Calculated properties

Task: estimate the RPBE ΔSCF on r2SCAN+rVV10 geometries result for a surface Al atom (bonded to 6 Ru and 3 Al, and to C and Ru of the adsorbate; level with the adsorbate-free surface's top heavy atom) beside intact adsorbed tricarbonyl(2,3-dimethylbutadiene)ruthenium on clean RuAl(110) slab (coverage 1.00 per nm²) (remark: its lab check passed, but had no case like this; its calibration, in a metal, may not carry over; at best metastable, as a reacted form is lower).
Answer: Al 2p3/2 XPS peak position on a Fermi-referenced binding-energy scale calibrated with one measured line 72.15 eV

Task: estimate the B3LYP-D4/C-PCM result for the fourth intermediate in the aqueous cleavage of the Si-N bond of Si(NH2)3-NHSi(NH2)3 (a cluster model of silicon nitride) by HF with H3O⁺ (3 further explicit waters, etchant at 1 mol/L, its parts already together, associative path; at this point: adduct).
Answer: internuclear distance of the scissile Si–N bond to the leaving group 1.806 Å

Q: What does ωB97M-V without VV10//ωB97X-D3(BJ) give for gaseous GaMe2(OSiH3) (name: dimethyl(siloxo)gallium) (remark: not checked against measurements)?
A: The mean static electronic polarisability is 12.4 Å^3.

Q: What does r2SCAN+rVV10 give for dicobalt hexacarbonyl tert-butylacetylene adsorbed on Ru(0001), with a quarter layer of O in hcp hollows (2×2) (coverage 0.57 per nm², intact) (remark: partly dissociated, with a bond stretched by over 18%; at best metastable, as a reacted form is lower in r2SCAN+rVV10; a bond of the surface opens)?
A: The Bader charge on the adsorbate (net, positive for electron loss) is -0.86 e and the ΔΦ is -0.01 eV.

Task: estimate the r2SCAN result for Mo at an interstitial site (Moᵢ) in zinc-blende cadmium sulfide.
Answer: QTAIM charge of the Mo atom with the defect in the +4 charge state 1.42 e, QTAIM charge of the Mo atom with the defect in the +3 charge state 1.37 e, QTAIM charge of the Mo atom with the defect in the +2 charge state 1.10 e and QTAIM charge of the Mo atom with the defect in the +1 charge state 0.73 e

Task: estimate the rev-vdW-DF2 result for the 1:6 reaction of gaseous Ti(CH₃)Cl₃ and SiHCl₃ yielding one formula unit of solid TiSi₂ plus SiCl₃CH₃(g), 3 SiCl₄(g) and 6 HCl(g) (remark: this method missed its lab check, putting depositions too far uphill).
Answer: ΔE_elec of reaction 3.52 eV, thermodynamic driving force as ΔG of reaction at 200 °C, each gas at 1 bar 2.09 eV, thermodynamic driving force as ΔG of reaction at 300 °C, each gas at 1 bar 1.81 eV and thermodynamic driving force as ΔG of reaction at 400 °C, each gas at 1 bar 1.52 eV

Task: estimate the r2SCAN result for an In atom (bonded to 5 O; 3.38 Å from the defect) at interstitial H (charge +1; as a hydroxyl; nearest metals Ga at 2.5 Å, Zn at 2.5 Å, Zn at 2.9 Å, In at 3.1 Å and In at 3.4 Å) in low-density non-crystalline InGaZnO₄ (mass density 5.24 g/cm³) (remark: such values missed their lab check, which had only other elements; a learned potential made the glass).
Answer: C_Q(¹¹⁵In) -364 MHz and quadrupole asymmetry parameter η 0.81

Task: estimate the transition-state theory on r2SCAN on r2SCAN+rVV10 geometries result for one Kr atom in non-crystalline Si₃N₄ (remark: not checked against measurements; a learned potential made the glass; uncertain by an order of magnitude or more; a real film may be far more permeable; in some cells a lower path may be missing).
Answer: 5-cell median of log₁₀ permeability at 25 °C in the dilute limit, with permeability in mol·m/(m²·s·Pa) -173.6, 5-cell median of log₁₀ permeability at 200 °C in the dilute limit, with permeability in mol·m/(m²·s·Pa) -114.9, 5-cell median of log₁₀ permeability at 400 °C in the dilute limit, with permeability in mol·m/(m²·s·Pa) -85.2 and 5-cell median of log₁₀ permeability at 900 °C in the dilute limit, with permeability in mol·m/(m²·s·Pa) -55.2

Q: What does ωB97M-V//ωB97X-D3(BJ) give for the gas-phase ion-pair formation e⁻ + Al(nPr)Cl → AlCl⁻ + nPr⁺ (rearranged) + e⁻ (remark: not checked against measurements)?
A: The reaction threshold energy from thermochemistry at 0 K is 8.22 eV.

Task: estimate the rev-vdW-DF2 result for isolated Rh atom on defective free-standing ML 1H-TaS₂ (one V_S, upper S sublayer) (at the transition state for passing through).
Answer: signed height from the midplane of the layer, positive above 0.10 Å, Bader charge of Rh -0.18 e, local magnetic moment on the Rh atom from Hirshfeld partitioning 0.00 μB, net spin moment 0 μB, nearest-neighbour Rh–S distance 2.31 Å and nearest-neighbour Rh–Ta distance 2.56 Å

Task: estimate the transition-state theory on ωB97M-V//r2SCAN+rVV10 result for bis(cyclopentadienyl)dimethylhafnium adsorbed on a full inhibitor layer of (dimethylamino)trimethylsilane (bound by SiMe3(NMe2) + H* → SiC3H9* + C2H7N; 2.5 per nm²) on amorphous HfO2 with 6.7 OH per nm² (1.19 nm² cell) (remark: not checked against measurements; one patch of a glass that a learned potential made; with estimated vibrations).
Answer: Arrhenius parameter E_a of molecular desorption at 250 °C 0.78 eV, log10 k_des (k_des in s⁻¹) for desorption of the intact molecule at 150 °C 8.5, log10 k_des (k_des in s⁻¹) for desorption of the intact molecule at 250 °C 10.3 and log10 k_des (k_des in s⁻¹) for desorption of the intact molecule at 350 °C 11.5

Task: estimate the r2SCAN+rVV10 result for the etch step (*Si)3SiCl + H(g) → Si-H-Si, with the radical bridging the two atoms whose bond has parted (H• breaking the Si-Si back bond) on Cl-terminated Si(111) with one Cl per top-layer Si atom (1.15 nm² cell) (remark: its electronic state is in doubt).
Answer: d_Si-H (new bond, product) 1.60 Å

Q: What does r2SCAN give for W₂N (ditungsten nitride) in I4₁/amd (remark: not checked against measurements; the lattice has imaginary phonons at 295 K in one or more functionals)?
A: The A_FS (sum of spin-up and spin-down) is 34.8 Å⁻², the Fermi velocity averaged over the Fermi surface is 5.54 ×10⁵ m/s and the N(E_F) is 0.502 states/(eV atom).

Q: What does rev-vdW-DF2 give for CH₃CHO* → CH₃CO* + H* on Cu(111) (remark: not checked against measurements)?
A: The energy of reaction with all species adsorbed separately is 0.23 eV.

Task: estimate the r2SCAN result for Ga- and F-doped o-ZrO₂ (Pca2₁), Ga on 6.25% of cation sites and F on 3.12% of anion sites (stress-free, one quasi-random Zr30Ga2O62F2 cell, single domain, axis 1 the long one and 3 along the polarization as counted from fluorite) (remark: not checked against measurements).
Answer: 33 component of the piezoelectric strain tensor d -1.6 pm/V, 31 component of the piezoelectric strain tensor d -6.1 pm/V, 32 component of the piezoelectric strain tensor d -2.7 pm/V, 15 component of the piezoelectric strain tensor d -7.2 pm/V, 24 component of the piezoelectric strain tensor d 10.8 pm/V and d33,f with in-plane substrate clamping, along c -3.99 pm/V

Task: estimate the PBEsol ΔSCF on r2SCAN+rVV10 geometries result for a surface Ni atom (bonded to 4 Si, and to Cl of the adsorbate; 0.2 Å above the adsorbate-free surface's top heavy atom) beside reacted SiMeCl3 (split into CH3Cl2Si (on Ni and Si) and Cl (on Si)) on clean NiSi(010) (Pnma setting, b the shortest axis) (coverage 0.89 per nm²) (remark: its lab check passed, but had no case like this; the thin slab distorts; the surface is metastable, as it has a lower form; its calibration, in a metal, may not carry over; other products may be lower).
Answer: Ni 2p3/2 XPS peak position on a Fermi-referenced binding-energy scale calibrated with one measured line 852.81 eV

Q: What does harmonic transition-state theory on RPBE//rev-vdW-DF2 give for the reaction CoCp(CO)2* → CoCp(CO)* + CO* on Al/Co-terminated CoAl(110) (remark: the program warned about an electronic state; it probably has a faster way to split)?
A: The log10 of the forward rate coefficient in s⁻¹ at 200 °C is 11.8, the log10 of the forward rate coefficient in s⁻¹ at 300 °C is 11.9, the log10 of the forward rate coefficient in s⁻¹ at 400 °C is 11.9, the log10 of the reverse rate constant in s⁻¹ at 300 °C, per site at unit coverages is 4.5 and the log₁₀ of the surface reaction probability per collision from the gas phase at 300 °C is 0.0.

Q: What does LAK on r2SCAN geometries give for a Zn atom (bonded to 5 O at 1.98 to 2.29 Å) in amorphous 1:1:2 indium-gallium-zinc oxide (defect-free, quenched sample 1) (remark: such values missed their lab check; a learned potential made the glass; the sign means little, as η is near 1)?
A: The ⁶⁷Zn NMR quadrupolar coupling parameter C_Q is -18.6 MHz.

Q: What does ωB97M-V without VV10//ωB97X-D3(BJ) give for gaseous Rh(C2H4) (name: (ethylene)rhodium) (remark: not checked against measurements)?
A: The mean static electronic polarisability is 8.65 Å^3.

Q: What does transition-state theory on HSE06-D3(BJ)//r2SCAN+rVV10 give for trimethylgallium adsorbed on amorphous SiO2 with 4.1 OH per nm² (1.45 nm² cell) (remark: not checked against measurements; one patch of a glass that a learned potential made; the slab has a lower form)?
A: The Arrhenius parameter E_a of molecular desorption at 250 °C is 0.61 eV, the log10 k_des (k_des in s⁻¹) for desorption of the intact molecule at 150 °C is 10.6, the log10 k_des (k_des in s⁻¹) for desorption of the intact molecule at 250 °C is 12.0 and the log10 k_des (k_des in s⁻¹) for desorption of the intact molecule at 350 °C is 12.9.

Task: estimate the PBEsol (partly with r2SCAN force constants) + T-matrix and Boltzmann transport result for a substitutional Sb impurity at the C site (Sb_C) in 4H-silicon carbide (4H polytype, hexagonal (h) C site, neutral, 1 unpaired electron, averaged over directions) (remark: the same calculation in r2SCAN missed its lab check; leaves out scattering by the defect's spin or reorientation; from a small supercell, whose images affect the defect strongly; sensitive to a small gap between the defect's levels).
Answer: 300 K lattice thermal conductivity at a defect density of 1E17 cm-3 420 W m⁻¹ K⁻¹, phonon heat conductivity for 1 × 10¹⁸ defects per cubic centimetre at 300 K 386 W m⁻¹ K⁻¹, phonon contribution to the thermal conductivity at 300 K with 1 × 10¹⁹ defects per cm³ 283 W m⁻¹ K⁻¹ and lattice thermal conductivity (LTC) with 1 × 10^20 defects/cm^3 at T = 300 K 125 W m⁻¹ K⁻¹

Task: estimate the ωB97X-D3(BJ) result for gaseous Se(vinyl)2 (name: divinylselenium).
Answer: zero point energy (ZPE) 2.338 eV

Q: What does harmonic transition-state theory on rev-vdW-DF2 give for AlBr₃* → AlBr₂* + Br* on W(110) (remark: this method missed its lab check on barriers; a pose with a barely broken bond is lower)?
A: The log10 of the forward rate coefficient in s⁻¹ at 200 °C is 12.4, the log10 of the forward rate coefficient in s⁻¹ at 300 °C is 12.4 and the log10 of the forward rate coefficient in s⁻¹ at 400 °C is 12.4.

Task: estimate the ωB97M(2) with measured sublimation enthalpies and rev-vdW-DF2's formation energy of the solid result for the reaction Ir(Me-amd)(CO)2(g) + 1/2 [AlI3]2(g) → IrAl(s) + CH3NC(CH3)NCH2(g) + 2 CO(g) + 1/2 H2(g) + 3/2 I2(g) (Me-amd: N,N'-dimethylacetamidinate) (remark: the same calculation in ωB97M-V missed its lab check).
Answer: reaction enthalpy at 298 K 4.37 eV